Simulation summary

Q: What does DFT-LDA give for CuO [P4/nmm, tetragonal]?
A: The density of electronic states g(E) within roughly 0.2 eV on either side of the Fermi level is 0.487 states/eV per atom, the avg. Fermi velocity v_F is 4.827 10⁵ m/s and the relative total energy (I4/mmm phase taken as zero) is 96.28 meV per atom.

Task: estimate the DFT (PBE) result for GaP [P-6m2, hexagonal].
Answer: density of electronic states g(E) within roughly 0.2 eV on either side of the Fermi level 0.369 states/eV per atom, avg. Fermi velocity v_F 10.61 10⁵ m/s and energy relative to wurtzite 531.4 meV per atom

Q: What does DFT (PBEsol) give for AgMnP [P-62m]?
A: The density of electronic states g(E) within roughly 0.2 eV on either side of the Fermi level is 0.827 states/eV per atom, the electron spin polarization in an energy window around E_F is -41.97 % and the maximum atom-resolved spin moment is 3.441 μB.

Q: What does RPBE give for HfRuPtSi2 [I-4m2, tetragonal]?
A: The density of electronic states g(E) within roughly 0.2 eV on either side of the Fermi level is 0.351 states/eV per atom.

Task: estimate the PBE+D3(BJ) result for BaCd4La [F-43m].
Answer: density of electronic states g(E) within roughly 0.2 eV on either side of the Fermi level 0.680 states/eV per atom

Q: What does DFT-LDA give for Y2Ni3SbCl [R3m, rhombohedral]?
A: The density of electronic states g(E) within roughly 0.2 eV on either side of the Fermi level is 0.689 states/eV per atom.

Task: estimate the DFT (PBEsol) result for TaNb3As2P2 [Pmm2, orthorhombic] ((001)-plane biaxial strain: -1.2%) (remark: doubtful).
Answer: density of electronic states g(E) within roughly 0.2 eV on either side of the Fermi level 0.119 states/eV per atom

Task: estimate the DFT (PBE) result for PtAuSn2 [P-3m1, trigonal].
Answer: density of electronic states g(E) within roughly 0.2 eV on either side of the Fermi level 0.488 states/eV per atom, avg. Fermi velocity v_F 7.170 10⁵ m/s, Voigt–Reuss–Hill shear modulus 25.39 GPa, modulus of elasticity (Hill average) 69.87 GPa, c11 116.9 GPa and c12 79.93 GPa

Task: estimate the DFT-LDA result for Li2TiTa [Pmm2, orthorhombic].
Answer: density of electronic states g(E) within roughly 0.2 eV on either side of the Fermi level 0.691 states/eV per atom and avg. Fermi velocity v_F 4.087 10⁵ m/s

Q: What does DFT (PBEsol) give for RuNi3 [Pmmn, orthorhombic] (shear strain of +1.12% between the [001] and [100] directions)?
A: The density of electronic states g(E) within roughly 0.2 eV on either side of the Fermi level is 1.810 states/eV per atom, the strain-induced change in total energy is 0.312 meV per atom and the σ_shear is 0.795 GPa.

Q: What does DFT (PBE) give for Ni4MnCu3 [I4/mmm, tetragonal] ((001)-plane biaxial strain: +1.5%)?
A: The density of electronic states g(E) within roughly 0.2 eV on either side of the Fermi level is 0.925 states/eV per atom, the electron spin polarization in an energy window around E_F is -28.65 %, the maximum atom-resolved spin moment is 3.347 μB, the strain-induced change in total energy is 1.948 meV per atom and the mean biaxial stress (tension positive) is 1.715 GPa.

Task: estimate the PBE+D3(BJ) result for TlBiOSe [P4/mmm, tetragonal] (remark: doubtful).
Answer: density of electronic states g(E) within roughly 0.2 eV on either side of the Fermi level 0.661 states/eV per atom and avg. Fermi velocity v_F 4.330 10⁵ m/s

Task: estimate the WC result for MnCuZnAl [P4mm] (at 8 GPa).
Answer: density of electronic states g(E) within roughly 0.2 eV on either side of the Fermi level 0.431 states/eV per atom, avg. Fermi velocity v_F 4.339 10⁵ m/s, electron spin polarization in an energy window around E_F -27.41 % and maximum atom-resolved spin moment 2.312 μB

Q: What does WC give for Heusler LiAg2In?
A: The density of electronic states g(E) within roughly 0.2 eV on either side of the Fermi level is 0.281 states/eV per atom and the avg. Fermi velocity v_F is 12.39 10⁵ m/s.

Task: estimate the DFT-LDA result for In2Al5 [C2/m, monoclinic] ((100)-plane biaxial strain: +1%).
Answer: density of electronic states g(E) within roughly 0.2 eV on either side of the Fermi level 0.386 states/eV per atom, strain-induced change in total energy 0.694 meV per atom and mean biaxial stress (tension positive) 0.746 GPa

Q: What does DFT-LDA give for VNbSe4 [P-6m2, hexagonal] ((0001)-plane biaxial strain: +0.8%)?
A: The density of electronic states g(E) within roughly 0.2 eV on either side of the Fermi level is 0.754 states/eV per atom, the electron spin polarization in an energy window around E_F is -16.40 % and the maximum atom-resolved spin moment is 0.755 μB.

Task: estimate the DFT (PBE) result for MnFe5Co [Cm, monoclinic] ((100)-plane biaxial strain: +0.5%).
Answer: density of electronic states g(E) within roughly 0.2 eV on either side of the Fermi level 0.952 states/eV per atom, electron spin polarization in an energy window around E_F 41.28 %, maximum atom-resolved spin moment 2.451 μB, strain-induced change in total energy 0.781 meV per atom and mean biaxial stress (tension positive) 1.894 GPa

Task: estimate the PBE+D3 result for SnSi3C2Ge2 [Pmm2, orthorhombic].
Answer: density of electronic states g(E) within roughly 0.2 eV on either side of the Fermi level 0.228 states/eV per atom

Task: estimate the DFT-LDA result for FeSbSe4 [P-6m2, hexagonal].
Answer: density of electronic states g(E) within roughly 0.2 eV on either side of the Fermi level 0.610 states/eV per atom, electron spin polarization in an energy window around E_F -26.41 % and maximum atom-resolved spin moment 2.041 μB

Task: estimate the DFT (PBE) result for TaWTi [P3m1, trigonal].
Answer: density of electronic states g(E) within roughly 0.2 eV on either side of the Fermi level 1.291 states/eV per atom and avg. Fermi velocity v_F 2.965 10⁵ m/s

Q: What does DFT (PBEsol) give for Co2RuSi6 [P-3m1, trigonal]?
A: The density of electronic states g(E) within roughly 0.2 eV on either side of the Fermi level is 0.362 states/eV per atom.

Q: What does DFT-LDA give for NaCuHBr2 [Pmmm, orthorhombic] (under 5 GPa)?
A: The density of electronic states g(E) within roughly 0.2 eV on either side of the Fermi level is 0.233 states/eV per atom.

Q: What does SCAN give for Co2Cu2Al [I4/mmm, tetragonal]?
A: The density of electronic states g(E) within roughly 0.2 eV on either side of the Fermi level is 0.265 states/eV per atom, the electron spin polarization in an energy window around E_F is 18.60 % and the maximum atom-resolved spin moment is 1.498 μB.

Q: What does LAK give for W2In2BC [Amm2, orthorhombic]?
A: The density of electronic states g(E) within roughly 0.2 eV on either side of the Fermi level is 0.403 states/eV per atom.